compound	system	method	remark	¹⁷O quadrupole coupling constant (C_Q) [MHz]
low-density amorphous structure of InGaZnO4 at 4.75 grams per cubic centimetre	O atom (bonded to 1 In, 1 Ga and 1 Zn; to 2 In, 1 Ga and 1 Zn without the defect; 2.37 Å from the defect) at interstitial H (charge -1; as a hydroxyl; nearest metals In at 2.5 Å, Zn at 2.5 Å, In at 2.8 Å, Ga at 2.9 Å and In at 3.0 Å)	LAK on r2SCAN geometries	such values missed their lab check; a learned potential made the glass; metals trap two of the electrons, and in HSE06 such forms are almost never as stable as charge +1	4.86